Calculated properties

Task: estimate the transition-state theory on rev-vdW-DF2//r2SCAN+rVV10 (no better than guessing on published processes) result for the initial uptake of bis(ethylcyclopentadienyl)ruthenium after the inhibitor hexamethyldisilazane (100 Pa; a full layer wherever it stays) on bare Ru(0001) vs. a-SiO₂ (4.1 OH/nm²) (precursor partial pressure 10 Pa) (remark: this method missed its lab check on sticking probabilities; first steps on ideal surfaces, not a film's selectivity; one patch of a glass that a learned potential made; the reference surface relaxed to a lower form; the slab has a lower form; this approach missed its lab check on selectivity; uptake on Ru(0001) is rough; uptake on SiO2 is rough).
Answer: log10 of the uptake rate on Ru(0001) over that on SiO2 (150 °C) 43.9 and log10 of the uptake rate on Ru(0001) over that on SiO2 (250 °C) 35.8